Calculations on valence-band holes in BeCu$_{2}$GeTe$_{4}$ (space group I-4) with r2SCAN + SOC (remark: The undoped crystal's own electrons and holes change the coefficient by 10 μV/K or more up to 10¹⁹ per cm³ at 300 K, up to 10²⁰ at 600 K and up to 10²⁰ at 900 K, and the second set's often at heavier doping and lower temperature too. Those values, of which some even have their sign reversed, hang on the gap, and on giving electrons and holes the same relaxation time. r2SCAN usually makes a gap too narrow. HSE06 gives these bands a gap of 0.52 eV) yield a highest power factor over relaxation time (300 K) of 4.9 ×10¹⁰ W/(m K² s), a highest power factor over relaxation time (600 K) of 19 ×10¹⁰ W/(m K² s) and a highest power factor over relaxation time (900 K) of 38 ×10¹⁰ W/(m K² s).

With r2SCAN+rVV10, we obtain for Ca3PCl3 (space group Pm-3m) (at 600 K) a frequency below which heat is carried (50%) of 94 cm-1 and a frequency below which heat is carried (90%) of 216 cm-1.

With DFT (r2SCAN), we obtain for CuOP$_{2}$Y$_{2}$ (space group C2/m) a rms displacement at 298 K (Y, a) of 0.074 Å, a rms displacement at 298 K (Y, b) of 0.070 Å, a rms displacement at 298 K (Y, c) of 0.081 Å, a rms displacement at 298 K (Cu, a) of 0.084 Å, a rms displacement at 298 K (Cu, b) of 0.102 Å and a rms displacement at 298 K (Cu, c) of 0.091 Å.

In the lab, CdSe (P63mc) shows a thermal conductivity of 6.2 W/(m K) (hexagonal, point group 6mm, single crystal, in the basal plane, 293 K) and a thermal conductivity of 6.9 W/(m K) (hexagonal, single crystal, along c). Calculations on hexagonal cadmium(II) selenide (T = 300 K) with r2SCAN+rVV10 yield a lattice thermal conductivity (a) of 5.1 W/(m K), a lattice thermal conductivity (b) of 5.1 W/(m K) and a lattice thermal conductivity (c) of 5.6 W/(m K).